DFT results

Na2CdSiSe4 (I-42m), (001) surface, 9.9 Å film; HISS; calculated E_g: 0.91 eV